Relaxed structures from a DFT study of V on Si's site at the I3 (T2) stacking fault on (0001) in Si (P63/mmc)

They can include metastable forms and reference structures, such as a clean host or a free molecule. Learned potentials proposed many of the starting structures, and made any amorphous part.

A guest at one site (Si239V, charge +1, net moment 1 μB), relaxed in r2SCAN:
240
Lattice="11.4965 -6.6375 0 0 13.275 0 0 0 31.66" pbc="T T T"
Si 5.751 -3.317 0.025
Si 9.583 -3.317 0.025
Si 0.003 0.002 0.025
Si 3.835 0.002 0.025
Si 7.667 0.001 0.025
Si 1.919 3.32 0.025
Si 5.75 3.32 0.025
Si 9.583 3.32 0.025
Si 0.003 6.639 0.025
Si 3.835 6.639 0.025
Si 7.667 6.639 0.025
Si 1.919 9.958 0.025
Si 5.75 -3.316 2.392
Si 9.583 -3.317 2.391
Si 0.002 0.002 2.392
Si 3.834 0.002 2.392
Si 7.666 0.002 2.391
Si 1.918 3.321 2.392
Si 5.75 3.32 2.391
Si 9.582 3.321 2.392
Si 0.002 6.64 2.392
Si 3.834 6.64 2.392
Si 7.666 6.639 2.392
Si 1.918 9.959 2.391
Si 7.663 -4.425 3.194
Si 11.495 -4.425 3.196
Si 1.915 -1.106 3.196
Si 5.746 -1.106 3.196
Si 9.578 -1.106 3.194
Si 3.83 2.212 3.196
Si 7.662 2.212 3.195
Si 11.495 2.213 3.194
Si 1.914 5.531 3.196
Si 5.746 5.531 3.194
Si 9.579 5.531 3.196
Si 3.83 8.85 3.195
Si 7.661 -4.424 5.561
Si 11.494 -4.425 5.563
Si 5.745 -1.106 5.564
Si 9.577 -1.106 5.561
Si 3.83 2.212 5.564
Si 7.661 2.212 5.562
Si 11.494 2.213 5.561
Si 1.913 5.532 5.563
Si 5.745 5.531 5.561
Si 9.577 5.531 5.563
Si 3.829 8.851 5.561
Si 1.914 12.169 5.564
Si 5.748 -3.317 6.365
Si 9.58 -3.316 6.365
Si 0 0.002 6.366
Si 3.833 0.002 6.368
Si 7.665 0.003 6.365
Si 1.917 3.321 6.366
Si 5.749 3.321 6.367
Si 9.581 3.319 6.363
Si -0.001 6.64 6.363
Si 3.834 6.64 6.363
Si 7.663 6.64 6.363
Si 1.917 9.958 6.366
Si 11.495 -6.636 8.733
Si 5.749 -3.319 8.733
Si 9.579 -3.315 8.732
Si 3.834 0.002 8.736
Si 7.667 0.003 8.733
Si 11.494 0.006 8.729
Si 1.917 3.323 8.734
Si 5.749 3.321 8.735
Si 9.58 3.318 8.73
Si 3.835 6.642 8.73
Si 7.66 6.641 8.729
Si 1.917 9.958 8.734
Si 7.663 -4.425 9.536
Si 11.492 -4.423 9.531
Si 1.914 -1.107 9.536
Si 5.751 -1.108 9.53
Si 9.579 -1.105 9.536
Si 3.832 2.214 9.537
Si 7.663 2.213 9.538
Si 11.494 2.215 9.536
Si 1.913 5.54 9.522
Si 5.745 5.532 9.536
Si 9.572 5.529 9.522
Si 3.831 8.851 9.537
Si 7.66 -4.424 11.907
Si 11.489 -4.421 11.899
Si 5.751 -1.109 11.899
Si 9.577 -1.105 11.907
Si 3.83 2.218 11.908
Si 7.664 2.214 11.91
Si 11.493 2.214 11.908
Si 1.911 5.544 11.888
Si 5.745 5.532 11.908
Si 9.565 5.528 11.888
Si 3.83 8.849 11.91
Si 1.91 12.167 11.907
Si 5.746 -3.318 12.706
Si 9.576 -3.316 12.704
Si 3.833 0 12.685
Si 7.663 0.002 12.706
Si 11.493 0.002 12.703
Si 1.91 3.335 12.674
Si 5.748 3.32 12.705
Si 9.58 3.323 12.704
Si 3.828 6.635 12.704
Si 7.661 6.639 12.703
Si 11.48 6.635 12.674
Si 1.915 9.956 12.705
Si 3.915 -0.048 15.03
Si 1.892 3.369 15.015
Si 11.438 6.631 15.014
Si 9.575 -3.316 15.058
Si 7.685 0 15.06
Si 11.493 0.011 15.057
Si 5.752 3.315 15.058
Si 9.584 3.326 15.058
Si 3.827 6.63 15.058
Si 7.654 6.634 15.057
Si 5.758 9.936 15.06
Si 1.921 9.955 15.058
Si 7.663 -2.213 15.854
Si 11.482 -2.197 15.855
V 1.945 1.087 15.875
Si 5.777 1.105 15.857
Si 9.59 1.116 15.856
Si 3.831 4.412 15.856
Si 7.667 4.426 15.853
Si 1.916 7.742 15.853
Si 5.744 7.73 15.856
Si 9.56 7.749 15.856
Si 3.848 11.038 15.857
Si 0.01 11.07 15.856
Si 3.839 -2.217 18.23
Si 7.668 -2.215 18.228
Si 5.755 1.102 18.23
Si 9.585 1.106 18.229
Si 0.005 4.425 18.229
Si 3.833 4.422 18.23
Si 7.667 4.424 18.227
Si 1.918 7.742 18.227
Si 5.751 7.74 18.228
Si 9.583 7.74 18.23
Si 0.003 11.064 18.23
Si 1.917 1.106 18.308
Si 5.753 -3.322 19.023
Si 9.584 -3.321 19.02
Si 3.85 -0.01 19.039
Si 7.67 -0.002 19.023
Si 1.92 3.332 19.044
Si 5.752 3.317 19.02
Si 9.583 3.318 19.021
Si 0.003 6.636 19.023
Si 3.834 6.635 19.021
Si 7.667 6.636 19.023
Si 11.488 6.628 19.044
Si 1.919 9.954 19.02
Si 5.752 -3.321 21.376
Si 9.583 -3.32 21.374
Si 3.843 -0.006 21.389
Si 7.668 -0.002 21.376
Si 1.917 3.33 21.392
Si 5.75 3.318 21.374
Si 9.582 3.318 21.375
Si 0.002 6.639 21.376
Si 3.833 6.637 21.375
Si 7.665 6.636 21.376
Si 11.487 6.632 21.392
Si 1.918 9.956 21.374
Si 5.757 -1.112 22.179
Si 9.583 -1.108 22.171
Si 0 2.212 22.173
Si 3.833 2.212 22.171
Si 7.665 2.211 22.169
Si 1.917 5.539 22.182
Si 5.748 5.53 22.17
Si 9.573 5.526 22.182
Si 3.834 8.849 22.169
Si 7.666 8.848 22.171
Si 0 8.85 22.17
Si 1.916 12.167 22.171
Si 7.666 -4.426 24.542
Si 1.917 -1.108 24.542
Si 5.753 -1.109 24.547
Si 9.583 -1.107 24.542
Si 0 2.212 24.543
Si 3.834 2.212 24.542
Si 7.665 2.211 24.541
Si 1.917 5.535 24.549
Si 5.748 5.53 24.541
Si 9.577 5.528 24.549
Si 3.834 8.85 24.541
Si 0.001 8.85 24.541
Si 5.752 -3.32 25.345
Si 9.584 -3.318 25.344
Si 0.002 0 25.343
Si 3.836 0 25.342
Si 7.67 0.001 25.344
Si 1.92 3.32 25.343
Si 5.752 3.319 25.343
Si 9.583 3.317 25.345
Si 0.002 6.64 25.346
Si 3.837 6.64 25.345
Si 7.665 6.638 25.346
Si 1.92 9.957 25.343
Si 5.751 -3.319 27.712
Si 9.583 -3.318 27.711
Si 0.002 0.001 27.71
Si 3.835 0.001 27.71
Si 7.667 0.001 27.711
Si 1.919 3.32 27.71
Si 5.751 3.32 27.711
Si 9.583 3.319 27.712
Si 0.002 6.639 27.712
Si 3.835 6.639 27.712
Si 7.666 6.639 27.712
Si 1.919 9.957 27.711
Si 5.747 -1.107 28.513
Si 9.579 -1.107 28.515
Si -0.001 2.211 28.514
Si 3.831 2.211 28.513
Si 7.663 2.211 28.515
Si 1.915 5.53 28.514
Si 5.747 5.53 28.515
Si 9.579 5.53 28.514
Si -0.001 8.849 28.515
Si 3.831 8.849 28.515
Si 7.663 8.849 28.515
Si 1.915 12.168 28.513
Si 7.663 -4.426 30.882
Si 1.915 -1.107 30.881
Si 5.747 -1.107 30.881
Si 9.579 -1.107 30.882
Si -0.001 2.212 30.881
Si 3.831 2.212 30.881
Si 7.663 2.212 30.881
Si 1.915 5.53 30.881
Si 5.747 5.53 30.882
Si 9.579 5.531 30.881
Si -0.001 8.85 30.882
Si 3.831 8.85 30.882

A guest at one site (Si239V, charge +1, net moment 1 μB), relaxed in r2SCAN:
240
Lattice="11.4965 -6.6375 0 0 13.275 0 0 0 31.66" pbc="T T T"
Si 5.751 -3.318 0.024
Si 9.584 -3.318 0.025
Si 0.003 0.001 0.025
Si 3.835 0.001 0.025
Si 7.667 0.001 0.025
Si 1.919 3.32 0.025
Si 5.751 3.32 0.024
Si 9.583 3.32 0.025
Si 0.003 6.638 0.025
Si 3.835 6.638 0.025
Si 7.667 6.639 0.025
Si 1.919 9.958 0.025
Si 5.751 -3.32 2.391
Si 9.584 -3.32 2.392
Si 0.003 -0.001 2.392
Si 3.835 -0.001 2.392
Si 7.668 -0.001 2.392
Si 1.919 3.318 2.392
Si 5.751 3.318 2.391
Si 9.583 3.318 2.392
Si 0.003 6.636 2.391
Si 3.835 6.636 2.392
Si 7.667 6.637 2.392
Si 1.919 9.956 2.392
Si 5.748 -1.11 3.195
Si 9.58 -1.11 3.197
Si -0.001 2.209 3.197
Si 3.831 2.21 3.195
Si 7.663 2.209 3.195
Si 1.915 5.528 3.197
Si 5.747 5.528 3.195
Si 9.58 5.528 3.197
Si -0.001 8.846 3.194
Si 3.832 8.846 3.195
Si 7.664 8.847 3.195
Si 1.915 12.166 3.197
Si 11.495 -4.431 5.565
Si 5.747 -1.112 5.562
Si 9.579 -1.112 5.564
Si 3.831 2.208 5.562
Si 7.662 2.206 5.562
Si 11.495 2.205 5.56
Si 1.914 5.525 5.564
Si 5.746 5.525 5.562
Si 9.579 5.526 5.564
Si 3.832 8.843 5.562
Si 7.663 8.846 5.562
Si 1.915 12.163 5.564
Si 9.582 -3.323 6.368
Si 3.835 -0.003 6.364
Si 7.666 -0.004 6.367
Si 1.918 3.314 6.368
Si 5.75 3.315 6.367
Si 9.582 3.313 6.362
Si 0.002 6.633 6.367
Si 3.834 6.633 6.367
Si 7.664 6.635 6.364
Si 1.918 9.95 6.362
Si 5.75 9.953 6.367
Si 0.002 13.272 6.369
Si 9.583 -3.324 8.737
Si 3.838 -0.003 8.73
Si 7.666 -0.007 8.735
Si 1.918 3.314 8.737
Si 5.75 3.314 8.735
Si 9.581 3.308 8.728
Si 0.002 6.632 8.736
Si 3.835 6.631 8.735
Si 7.663 6.634 8.73
Si 1.92 9.945 8.728
Si 5.751 9.951 8.735
Si 0.002 13.268 8.738
Si 5.748 -1.113 9.537
Si 9.581 -1.112 9.538
Si 0 2.207 9.54
Si 3.832 2.206 9.538
Si 7.663 2.205 9.535
Si 1.916 5.525 9.538
Si 5.749 5.525 9.537
Si 9.573 5.519 9.522
Si 0 8.844 9.535
Si 3.834 8.842 9.534
Si 7.665 8.844 9.538
Si 1.924 12.156 9.522
Si 5.745 -1.111 11.908
Si 9.58 -1.115 11.909
Si -0.001 2.204 11.917
Si 3.832 2.208 11.91
Si 7.662 2.203 11.906
Si 1.915 5.523 11.909
Si 5.75 5.526 11.909
Si 9.571 5.516 11.888
Si -0.001 8.842 11.907
Si 3.833 8.841 11.905
Si 7.662 8.846 11.91
Si 1.924 12.153 11.889
Si 9.579 -3.325 12.708
Si 3.827 -0.005 12.7
Si 7.663 -0.007 12.701
Si 1.917 3.312 12.707
Si 5.75 3.314 12.705
Si 9.577 3.31 12.697
Si 0 6.63 12.704
Si 3.833 6.63 12.701
Si 7.668 6.633 12.7
Si 1.918 9.947 12.697
Si 5.746 9.952 12.704
Si -0.001 13.246 12.661
Si 5.749 -3.318 15.058
Si 9.569 -3.291 15.06
V 0 0 15.103
Si 3.835 -0.007 15.053
Si 7.655 0 15.052
Si 1.926 3.347 15.06
Si 5.746 3.32 15.058
Si 9.563 3.294 15.05
Si 0 6.638 15.057
Si 3.842 6.638 15.052
Si 7.662 6.631 15.053
Si 1.933 9.931 15.05
Si 9.571 1.09 15.849
Si 1.926 7.728 15.849
Si 9.515 -5.474 15.899
Si 7.653 -2.197 15.854
Si 5.748 1.108 15.851
Si 1.982 1.164 15.899
Si -0.001 4.431 15.857
Si 3.842 4.44 15.854
Si 7.664 4.422 15.855
Si 5.748 7.747 15.851
Si 0 10.966 15.864
Si 3.831 11.06 15.855
Si 3.832 -2.206 18.229
Si 7.662 -2.202 18.227
Si 5.747 1.113 18.225
Si 9.58 1.111 18.222
Si -0.001 4.431 18.232
Si 3.834 4.435 18.227
Si 7.664 4.431 18.229
Si 1.916 7.749 18.223
Si 5.748 7.75 18.225
Si 0 11.067 18.23
Si 9.563 -5.511 18.253
Si 1.933 1.126 18.253
Si 5.748 -3.313 19.021
Si 9.577 -3.301 19.034
Si -0.001 0.014 19.015
Si 3.839 0.003 19.032
Si 7.663 0.009 19.021
Si 1.919 3.337 19.034
Si 5.747 3.325 19.021
Si 9.578 3.324 19.02
Si -0.001 6.645 19.02
Si 3.832 6.646 19.021
Si 7.657 6.641 19.032
Si 1.917 9.961 19.02
Si 5.749 -3.313 21.374
Si 9.58 -3.307 21.383
Si 0 0.006 21.37
Si 3.836 0.004 21.381
Si 7.664 0.007 21.374
Si 1.917 3.33 21.383
Si 5.748 3.325 21.374
Si 9.581 3.325 21.373
Si 0 6.645 21.373
Si 3.832 6.645 21.374
Si 7.661 6.641 21.381
Si 1.916 9.962 21.374
Si 7.663 -4.42 22.171
Si 1.915 -1.101 22.169
Si 5.751 -1.103 22.173
Si 9.58 -1.096 22.174
Si -0.001 2.218 22.17
Si 3.832 2.218 22.171
Si 7.663 2.218 22.169
Si 1.915 5.542 22.174
Si 5.744 5.535 22.173
Si 9.58 5.537 22.169
Si -0.001 8.856 22.169
Si 3.832 8.856 22.169
Si 7.664 -4.421 24.541
Si 1.916 -1.103 24.54
Si 5.75 -1.103 24.543
Si 9.581 -1.1 24.543
Si 0 2.217 24.54
Si 3.833 2.216 24.541
Si 7.664 2.217 24.54
Si 1.916 5.537 24.543
Si 5.747 5.535 24.543
Si 9.58 5.535 24.539
Si 0 8.854 24.54
Si 3.832 8.854 24.54
Si 5.751 -3.314 25.344
Si 9.583 -3.313 25.342
Si 0.002 0.005 25.341
Si 3.835 0.005 25.342
Si 7.667 0.006 25.344
Si 1.919 3.325 25.342
Si 5.751 3.324 25.343
Si 9.583 3.324 25.342
Si 0.002 6.644 25.344
Si 3.835 6.644 25.344
Si 7.667 6.642 25.342
Si 1.918 9.962 25.342
Si 5.75 -3.316 27.711
Si 9.582 -3.316 27.709
Si 0.002 0.003 27.709
Si 3.834 0.003 27.709
Si 7.666 0.004 27.711
Si 1.918 3.322 27.709
Si 5.75 3.322 27.711
Si 9.583 3.322 27.71
Si 0.002 6.641 27.711
Si 3.834 6.641 27.711
Si 7.667 6.64 27.709
Si 1.918 9.959 27.71
Si 7.663 -4.424 28.513
Si 11.495 -4.424 28.513
Si 1.914 -1.105 28.513
Si 5.747 -1.105 28.514
Si 9.579 -1.105 28.514
Si 3.83 2.213 28.513
Si 7.663 2.214 28.514
Si 11.495 2.214 28.514
Si 1.915 5.532 28.514
Si 5.747 5.532 28.513
Si 9.579 5.532 28.513
Si 3.83 8.851 28.514
Si 5.747 -1.107 30.881
Si 9.579 -1.107 30.881
Si -0.001 2.211 30.88
Si 3.831 2.212 30.88
Si 7.664 2.212 30.881
Si 1.915 5.53 30.881
Si 5.747 5.531 30.881
Si 9.58 5.531 30.88
Si -0.001 8.849 30.881
Si 3.831 8.849 30.881
Si 7.664 8.849 30.88
Si 1.915 12.168 30.88

A guest at one site (Si239V, charge +1, net moment 1 μB), relaxed in r2SCAN:
240
Lattice="11.4965 -6.6375 0 0 13.275 0 0 0 31.66" pbc="T T T"
Si 5.751 -3.32 0.024
Si 9.583 -3.319 0.025
Si 0.002 -0.001 0.026
Si 3.834 -0.001 0.026
Si 7.667 -0.001 0.025
Si 1.918 3.318 0.025
Si 5.75 3.318 0.024
Si 9.582 3.318 0.025
Si 0.002 6.636 0.025
Si 3.834 6.637 0.024
Si 7.667 6.637 0.026
Si 1.919 9.956 0.025
Si 5.751 -3.321 2.391
Si 9.584 -3.321 2.393
Si 0.002 -0.002 2.393
Si 3.834 -0.002 2.393
Si 7.667 -0.003 2.391
Si 1.918 3.316 2.393
Si 5.75 3.316 2.391
Si 9.582 3.316 2.392
Si 0.002 6.634 2.392
Si 3.834 6.634 2.391
Si 7.667 6.635 2.393
Si 1.919 9.954 2.392
Si 5.748 -1.111 3.195
Si 9.579 -1.111 3.197
Si -0.001 2.208 3.198
Si 3.831 2.209 3.196
Si 7.662 2.207 3.195
Si 1.915 5.526 3.197
Si 5.747 5.526 3.195
Si 9.58 5.527 3.197
Si -0.001 8.844 3.193
Si 3.832 8.844 3.195
Si 7.664 8.846 3.195
Si 1.915 12.164 3.197
Si 11.495 -4.433 5.567
Si 5.748 -1.114 5.562
Si 9.578 -1.113 5.565
Si 3.831 2.208 5.563
Si 7.66 2.203 5.562
Si 11.495 2.202 5.559
Si 1.914 5.524 5.565
Si 5.744 5.524 5.562
Si 9.579 5.524 5.566
Si 3.832 8.841 5.562
Si 7.661 8.846 5.563
Si 1.914 12.162 5.566
Si 9.581 -3.324 6.368
Si 3.836 -0.003 6.361
Si 7.665 -0.006 6.368
Si 1.917 3.313 6.368
Si 5.75 3.314 6.368
Si 9.581 3.308 6.359
Si 0.001 6.63 6.369
Si 3.833 6.631 6.368
Si 7.662 6.634 6.36
Si 1.917 9.946 6.358
Si 5.748 9.952 6.368
Si 0.001 13.27 6.373
Si 9.58 -3.324 8.738
Si 3.84 -0.003 8.727
Si 7.665 -0.009 8.738
Si 1.919 3.314 8.738
Si 5.75 3.313 8.737
Si 9.579 3.3 8.724
Si 0.001 6.63 8.739
Si 3.834 6.628 8.738
Si 7.658 6.635 8.726
Si 1.92 9.939 8.724
Si 5.749 9.95 8.737
Si 0.001 13.261 8.745
Si 5.747 -1.114 9.541
Si 9.58 -1.112 9.543
Si 0 2.207 9.536
Si 3.832 2.206 9.537
Si 7.662 2.201 9.538
Si 1.916 5.525 9.543
Si 5.749 5.524 9.541
Si 9.562 5.51 9.513
Si 0 8.843 9.534
Si 3.834 8.839 9.538
Si 7.664 8.843 9.537
Si 1.933 12.148 9.514
Si 7.664 -4.423 11.908
Si 5.746 -1.111 11.913
Si 9.569 -1.092 11.914
Si 3.831 2.214 11.908
Si 7.652 2.195 11.909
Si 0 2.308 11.899
Si 1.925 5.546 11.914
Si 5.748 5.528 11.912
Si 9.511 5.471 11.864
Si -0.001 8.842 11.906
Si 3.842 8.833 11.909
Si 1.979 12.112 11.866
Si 9.563 -3.295 12.714
Si 3.834 0.006 12.712
Si 7.654 -0.003 12.712
Si 1.933 3.343 12.714
Si 5.75 3.317 12.706
Si 9.569 3.288 12.704
Si -0.001 6.635 12.707
Si 3.841 6.637 12.712
Si 7.66 6.643 12.712
V 11.492 6.636 12.664
Si 1.926 9.928 12.704
Si 5.746 9.954 12.706
Si 5.75 -3.315 15.06
Si 9.578 -3.31 15.067
Si 0 0.029 15.105
Si 3.828 0.004 15.065
Si 7.662 0.006 15.063
Si 1.919 3.327 15.067
Si 5.746 3.322 15.06
Si 9.579 3.324 15.057
Si 0 6.644 15.061
Si 3.833 6.644 15.063
Si 7.668 6.641 15.065
Si 1.917 9.962 15.057
Si 0 11.069 15.845
Si 9.571 -5.517 15.874
Si 3.833 -2.21 15.853
Si 7.662 -2.205 15.857
Si 1.926 1.121 15.875
Si 5.746 1.11 15.854
Si 9.58 1.113 15.854
Si 0 4.432 15.856
Si 3.833 4.433 15.857
Si 7.663 4.428 15.853
Si 5.75 7.748 15.855
Si 1.915 7.751 15.854
Si 9.572 -5.52 18.244
Si 3.831 -2.207 18.227
Si 7.662 -2.205 18.231
Si 1.923 1.118 18.244
Si 5.747 1.112 18.229
Si 9.58 1.111 18.228
Si -0.001 4.43 18.23
Si 3.833 4.432 18.231
Si 7.664 4.43 18.227
Si 1.915 7.749 18.228
Si 5.747 7.749 18.229
Si -0.001 11.068 18.225
Si 11.495 -6.63 19.02
Si 5.746 -3.314 19.023
Si 9.578 -3.308 19.029
Si 3.835 0.003 19.027
Si 7.663 0.006 19.023
Si 11.495 0.005 19.022
Si 1.917 3.33 19.029
Si 5.748 3.324 19.022
Si 9.579 3.324 19.02
Si 3.831 6.644 19.023
Si 7.659 6.641 19.027
Si 1.915 9.961 19.02
Si 5.748 -3.314 21.375
Si 9.581 -3.311 21.379
Si 0 0.005 21.373
Si 3.834 0.003 21.378
Si 7.665 0.006 21.375
Si 1.916 3.326 21.379
Si 5.749 3.324 21.374
Si 9.581 3.324 21.373
Si 0 6.643 21.374
Si 3.832 6.643 21.375
Si 7.663 6.641 21.378
Si 1.916 9.962 21.373
Si 7.663 -4.421 22.17
Si 11.495 -4.421 22.17
Si 1.915 -1.102 22.17
Si 5.749 -1.103 22.172
Si 9.579 -1.1 22.173
Si 3.831 2.216 22.17
Si 7.663 2.217 22.17
Si 11.495 2.217 22.169
Si 1.915 5.538 22.173
Si 5.745 5.534 22.172
Si 9.58 5.535 22.17
Si 3.831 8.854 22.17
Si 7.663 -4.423 24.54
Si 1.915 -1.104 24.54
Si 5.748 -1.104 24.542
Si 9.58 -1.103 24.542
Si -0.001 2.214 24.54
Si 3.832 2.215 24.54
Si 7.664 2.215 24.54
Si 1.915 5.535 24.542
Si 5.747 5.533 24.542
Si 9.58 5.533 24.54
Si -0.001 8.853 24.54
Si 3.831 8.853 24.54
Si 5.75 -3.315 25.343
Si 9.583 -3.315 25.342
Si 0.002 0.004 25.343
Si 3.834 0.003 25.342
Si 7.667 0.004 25.343
Si 1.918 3.322 25.342
Si 5.75 3.322 25.343
Si 9.583 3.322 25.343
Si 0.002 6.642 25.344
Si 3.834 6.642 25.343
Si 7.666 6.641 25.342
Si 1.918 9.96 25.343
Si 5.75 -3.317 27.71
Si 9.582 -3.317 27.71
Si 0.002 0.001 27.71
Si 3.834 0.001 27.71
Si 7.666 0.002 27.71
Si 1.918 3.32 27.71
Si 5.75 3.32 27.71
Si 9.583 3.32 27.71
Si 0.002 6.64 27.711
Si 3.834 6.639 27.71
Si 7.666 6.639 27.71
Si 1.918 9.958 27.71
Si 11.495 -4.426 28.514
Si 5.746 -1.107 28.514
Si 9.579 -1.107 28.513
Si 3.83 2.212 28.514
Si 7.663 2.212 28.514
Si 11.495 2.212 28.515
Si 1.914 5.53 28.514
Si 5.747 5.53 28.514
Si 9.579 5.53 28.514
Si 3.83 8.849 28.514
Si 7.663 8.849 28.514
Si 1.914 12.168 28.514
Si 11.495 -4.428 30.881
Si 5.747 -1.109 30.881
Si 9.579 -1.109 30.881
Si 3.83 2.21 30.881
Si 7.663 2.21 30.881
Si 11.495 2.21 30.882
Si 1.915 5.528 30.881
Si 5.747 5.529 30.881
Si 9.579 5.529 30.881
Si 3.831 8.847 30.881
Si 7.663 8.847 30.881
Si 1.915 12.166 30.881
